scalar-relativistic CCSD(T) run on pair of neutral Na and S atoms in vacuum, lowest electronic state found, head-on collision, by centre-of-mass energy (remark: not checked against measurements) finished: internuclear separation at closest approach for E = 1000 eV = 0.3728 Å, internuclear separation at closest approach for E = 3000 eV = 0.2286 Å
scalar-relativistic Hartree-Fock run on pair of neutral Ge and Pd atoms in vacuum, lowest electronic state found, head-on collision, by centre-of-mass energy (remark: not checked against measurements) finished: internuclear separation at closest approach for E = 1 eV = 1.891 Å, internuclear separation at closest approach for E = 3 eV = 1.778 Å, internuclear separation at closest approach for E = 10 eV = 1.574 Å, internuclear separation at closest approach for E = 30 eV = 1.356 Å, internuclear separation at closest approach for E = 100 eV = 1.108 Å, internuclear separation at closest approach for E = 300 eV = 0.870 Å